[r²SCAN with semicore states] low-density non-crystalline InGaZnO4 (mass density 5.53 g/cm³), Ga atom (bonded to 4 O at 1.82 to 1.87 Å) (the higher in coupling of 2 such), defect-free, quenched sample 2 (remark: such values missed their lab check; a learned potential made the glass): ⁷¹Ga quadrupole coupling C_Q (eQV_zz/h) = -13.9 MHz